{"compound": "reaction Mo(O₂CH)(g) + e⁻ → Mo(g) + O₂CH⁺(g, rearranged) + 2e⁻", "method": "PBE0-D3(BJ)//ωB97X-D3(BJ)", "remark": "not checked against measurements", "thermochemical threshold at 0 K [eV]": 11.16}
{"compound": "bare NiSi(010), in the setting Pnma, whose b is the shortest axis", "system": "C atom (bonded to H and 2 C, and to Si of the surface; one of 3 alike) of intact adsorbed aniline, coverage 0.89 per nm²", "method": "r²SCAN ΔSCF on r²SCAN+rVV10 geometries", "remark": "not checked against measurements; the thin slab distorts; the surface is metastable, as it has a lower form", "ΔBE(C 1s) vs. C bonded to H and 2 C in C6H5NH2(g) (heavy-neighbor distances 1.39 and 1.40 Å, adsorbate-free surface work function added) [eV]": -0.33, "initial-state part of the C 1s shift (relative to C bonded to H and 2 C in gaseous aniline, 1.39 and 1.40 Å from its heavy neighbours, after adding the adsorbate-free surface's work function) [eV]": 1.95, "final-state (screening) part of the C 1s shift (relative to C bonded to H and 2 C in gaseous aniline, 1.39 and 1.40 Å from its heavy neighbours, after adding the adsorbate-free surface's work function) [eV]": -2.28}
{"compound": "hydroxylated (101) surface of α-cristobalite SiO₂, 4.9 OH nm⁻², all single silanols", "system": "reaction O-MoCl4* + HCOOH → O-MoCl3(O2CH)* + HCl (co-reactant's ligand exchange; following O-H* + MoCl5 → O-MoCl4* + HCl; the grafted Mo is bonded to one O of the surface), 1.63 nm² simulation cell", "method": "transition-state theory on HSE06-D3(BJ)//r²SCAN+rVV10 with a ωB97M-V cluster correction", "remark": "r2SCAN+rVV10 missed its lab check on barriers; a lower path may exist", "log10 of the number of barrier crossings per second per free site from the gas at 1 Torr, 100 °C": 1.2, "log10 of the number of barrier crossings per second per free site from the gas at 1 Torr, 200 °C": 1.2, "log10 of the number of barrier crossings per second per free site from the gas at 1 Torr, 300 °C": 1.2, "log10 of the number of barrier crossings per second per free site from the gas at 1 Torr, 400 °C": 1.3, "log k (base 10, s⁻¹) referenced to the adsorbed state, T = 100 °C": 2.5, "log k (base 10, s⁻¹) referenced to the adsorbed state, T = 200 °C": 4.8}
{"compound": "gas-phase reaction In(NMe2)(OiPr)2 → In(OiPr)2 + NMe2", "method": "ωB97M(2)//PBE0-D3(BJ)", "remark": "not checked against measurements", "bond-breaking enthalpy at 298 K [kJ/mol]": 233.6}
{"compound": "4-layer MoSe₂ slab with the stacking sequence AbA BcB AbA BcB", "system": "stacking written from the bottom layer up, anion sites capitalized", "method": "r²SCAN+rVV10", "remark": "not checked against measurements", "projected weight of the lowest-energy conduction band state on layer 1 from the bottom [%]": 15, "projected weight of the lowest-energy conduction band state on layer 2 from the bottom [%]": 31, "projected weight of the lowest-energy conduction band state on layer 3 from the bottom [%]": 41, "projected weight of the lowest-energy conduction band state on layer 4 from the bottom [%]": 14}
{"compound": "Ru self-diffusion along the coincidence interface of Ru(0001) with Si-terminated 3C-SiC(111)", "system": "commensurate 4:3 interface supercell, rotated 30°, SiC strained 1.4%/1.4%", "method": "GGA-PBEsol", "remark": "the same calculation in r2SCAN missed its lab check; an idealized interface", "VFE of Ru [eV]": 2.09, "SIA formation energy of Ru [eV]": 3.22}
{"compound": "wurtzite AlN", "space_group": "P63mc", "system": "interstitial Fe, charge +1, 3 unpaired electrons, no free-carrier scattering, 1e20 defects/cm³", "method": "r²SCAN + T-matrix and Boltzmann transport", "remark": "this method missed its lab check on dopants that give free carriers; the defect's scattering is probably a little low; leaves out scattering by the defect's spin or reorientation", "average defect scattering rate of 2 THz phonons from the force-constant difference alone [ns⁻¹]": 0.22, "average defect scattering rate of 3 THz phonons from the force-constant difference alone [ns⁻¹]": 1.3, "average defect scattering rate of 4 THz phonons from the force-constant difference alone [ns⁻¹]": 5.0, "average defect scattering rate of 6 THz phonons from the force-constant difference alone [ns⁻¹]": 55, "average defect scattering rate of 8 THz phonons from the force-constant difference alone [ns⁻¹]": 110, "average defect scattering rate of 12 THz phonons from the force-constant difference alone [ns⁻¹]": 150}
{"compound": "Cl on the Ru sublattice at the Σ7 (321)[1̄11] symmetric tilt GB of CsCl-ordered RuAl", "system": "Γ = 1/1.00 atoms/nm²", "method": "RPBE", "remark": "not checked against measurements", "solute-induced change in the work of separation per solute atom in the Rice-Wang model, lowest-energy site on either fracture surface (negative = embrittling) [eV]": -3.67}
{"compound": "clean W(110) surface", "system": "Ti atom (in C6H18N3Ti; bonded to 3 N, and to 2 W of the surface) of the adsorbed product of the step Ti(NMe2)4 → Ti(NMe2)3* + NMe2*, coverage = 0.88/nm2", "method": "PBEsol ΔSCF on r²SCAN+rVV10 geometries", "remark": "not checked against measurements; the product may have lower forms; less sure for a transition metal in a compound", "core-level Ti 2p3/2 binding-energy shift (relative to Ti bonded to 4 N in gaseous Ti(NMe2)4, after adding the adsorbate-free surface's work function) [eV]": -1.14}
{"compound": "the aqueous cleavage of the Mo-O bond of MoO2(OH)-OMoO2OH (a cluster model of MoO3) by HF", "system": "3 further explicit waters, etchant at 1 mol/L, a path on which the metal first binds the new group", "method": "r²SCAN-D4/SMD//B3LYP-D4", "remark": "this method missed its lab check; the change with temperature is unreliable; the metal has fewer neighbors than in many solids, so may react far more easily than its film; the metal may hold too few waters; ωB97M-V's barriers on metals are below measured ones; forms with a further bridge, which can be much lower, were left out", "log10 k (Eyring, per bond, k in s⁻¹, 80 °C, 1 M etchant)": 5.9}
{"compound": "Si + Ti system (two neutral atoms in free space)", "system": "lowest-lying state found, measured from the free-atom dissociation limit", "method": "scalar-relativistic r²SCAN", "remark": "not checked against measurements; r2SCAN's free Ti atom has a configuration that isn't the lowest in CCSD(T)", "pair potential V(r) at r = 1.4 Å [eV]": 10.50, "pair potential V(r) at r = 1.5 Å [eV]": 6.121, "pair potential V(r) at r = 1.6 Å [eV]": 3.108, "pair potential V(r) at r = 1.8 Å [eV]": -0.235, "pair potential V(r) at r = 2 Å [eV]": -1.515}
{"compound": "CuAu-I ordered InGaAs₂", "system": "V_As–V_Ga center, alternating In and Ga (001) planes (real alloy largely random), charge state 0", "method": "r²SCAN", "remark": "such values missed their lab check; one k-point can split like atoms by about 0.3 eV", "mean initial-state As 3d binding energy shift of 2 atoms at 2.8 Å from the defect centre, relative to the pristine crystal [eV]": -0.59, "As 3d binding energy shift relative to defect-free bulk in the initial-state approximation (single atom 3.0 Å from the defect centre) [eV]": -0.64, "mean initial-state As 3d binding energy shift of 2 atoms at 4.3 Å from the defect centre, relative to the pristine crystal [eV]": 0.17, "As 3d binding energy shift relative to defect-free bulk in the initial-state approximation (single atom 5.4 Å from the defect centre) [eV]": 0.29}